Calculated properties

formula; method; remark; result
Pm-3m niobium monoxide (100) on top of Fd-3m silicon(100); r²SCAN+rVV10 with HSE06 band edges; this method failed a lab check: a barrier's change between two metals on one substrate; "electron Schottky barrier 0.61 eV; hole Schottky barrier 0.51 eV"
Pmn21 Cu2HgSiSe4(010)/I4/mmm Ca4P2O(101); r²SCAN+rVV10; -; "ideal work of separation (W_sep) 1.03 J m⁻²; minimum interfacial distance 2.13 Å; interfacial dipole shift 1.86 eV"
crystalline MoAlN2 on amorphous HfO2 with 4.5 O/nm² between them; r²SCAN with HSE06 band edges; "a learned potential made the glass; doubtful"; hole Schottky barrier 3.259 eV
Fd-3m LaRh2(111) on top of P63mc beryllium oxide (0001)A; r²SCAN+rVV10 with HSE06 band edges; this method failed a lab check: a barrier's change between two metals on one substrate; "electron Schottky barrier 4.76 eV; hole Schottky barrier 4.83 eV"
Fd-3m LaNi2(110) on top of Pnma gadolinium orthogallate (100); r²SCAN+rVV10 with HSE06 band edges; "this method failed a lab check: a barrier's change between two metals on one substrate; 4f levels left out"; "electron Schottky barrier 2.03 eV; hole Schottky barrier 3.79 eV"
Imma BaAg2(011) on P4/mmm FePt(101); r²SCAN+rVV10; -; "ideal work of separation (W_sep) 1.93 J m⁻²; minimum interfacial distance 2.61 Å; work function of BaAg2 minus that of FePt -2.45 eV"
Pnma titanium monoboride (001)/Pm-3m VRh3(100); r²SCAN+rVV10; -; "ideal work of separation (W_sep) 5.13 J m⁻²; minimum interfacial distance 2.07 Å; work function of TiB minus that of VRh3 -1.44 eV"
β-Ga2O3/β-(AlxGa1−x)2O3 (x = 0.125) heterojunction on a (010) β-Al0.5Ga1.5O3 substrate; a dielectric-dependent hybrid + spin-orbit coupling; -; "conduction band offset ΔEc (positive if lower in β-Ga2O3) 0.242 eV; calculated bandgap of β-Ga2O3 5.159 eV; calculated bandgap of β-Al0.25Ga1.75O3 5.378 eV"
largely disordered BaNb deposited on a-HfO2, with 2 O/nm² at the interface; r2SCAN; a learned potential made the glass; "metal work function after separation from the dielectric 2.399 eV; work per unit area to separate the interface without relaxation 2.464 J m⁻²"
crystalline IrW on amorphous Al2O3; r²SCAN with HSE06 band edges; "a learned potential made the glass; doubtful"; hole Schottky barrier 3.647 eV
crystalline Mo3WN4 deposited on a-ZrO2; r²SCAN with HSE06 band edges; "a learned potential made the glass; doubtful"; hole Schottky barrier 3.571 eV
Pm-3n Cr3Si(100) on P63/mmc V2AlC(10-10); r²SCAN+rVV10; -; "ideal work of separation (W_sep) 2.91 J m⁻²; minimum interfacial distance 2.00 Å; work function of Cr3Si minus that of V2AlC -0.33 eV"